First-principles data

According to r²SCAN+rVV10//rev-vdW-DF2, the reaction MoO(Cp)* → Mo(Cp)* + O* on Mo(321) (remark: the same calculation in rev-vdW-DF2 missed its lab check) has an activation barrier from the adsorbed reactant of 0.46 eV.

According to RPBE//rev-vdW-DF2, the reaction Rh(EtCp)(chd)* → Rh(EtCp)* + chd* on Rh(211) (chd: 1,3-cyclohexadiene) (remark: DFT didn't follow the whole path) has an activation barrier from the adsorbed reactant of 0.04 eV and an energy of the transition state relative to the gas-phase reactant of -0.41 eV.

At the r²SCAN+rVV10//rev-vdW-DF2 level, the reaction Ru(CH2CHCHCH2)(PhEt)* → Ru(PhEt)* + CH2CHCHCH2* on Ru(0001) precovered with 7.5 H per nm² (1.59 nm² cell, PhEt: ethylbenzene) (remark: the same calculation in rev-vdW-DF2 missed its lab check on clean surfaces' barriers; the barrier may be far too high, as the path may not begin at the reactant's lowest pose; DFT didn't follow the whole path) shows an activation barrier from the adsorbed reactant of 1.02 eV, an energy of the transition state relative to the gas-phase reactant of -2.59 eV and an energy of the transition state less that on the clean surface, both relative to the gas of 0.86 eV.

According to r²SCAN+rVV10//rev-vdW-DF2, on Ir(111), the step Ir(cyclo-CCHCHCHCH)(CO)2(a) → Ir(CO)2(a) + cyclo-CCHCHCHCH(a) (remark: the same calculation in rev-vdW-DF2 missed its lab check) has an activation barrier from the adsorbed reactant of 0.91 eV.

At the rev-vdW-DF2 level, the reaction CH2NH2* → CH2NH* + H* on Al-terminated Al3Ta(110) (remark: this method missed its lab check) shows an activation barrier from the adsorbed reactant of 1.12 eV.

According to r²SCAN+rVV10//rev-vdW-DF2, the reaction CCCCC* → CCCC* + C* on Si-terminated tetragonal MoSi2(112) (remark: the same calculation in rev-vdW-DF2 missed its lab check; the surface itself rearranges) has an activation barrier from the adsorbed reactant of 2.04 eV.

At the optB88-vdW//rev-vdW-DF2 level, the dissociation of adsorbed CH3C into adsorbed CH2C and adsorbed H on the Si-terminated (021) surface of C49-TiSi2 (indexed with a < c < b) (remark: the same calculation in rev-vdW-DF2 missed its lab check) shows an activation barrier from the adsorbed reactant of 1.11 eV.

According to rev-vdW-DF2, the reaction SiF2CH3* → SiFCH3* + F* on W(110) (remark: this method missed its lab check) has an activation barrier from the adsorbed reactant of 0.54 eV.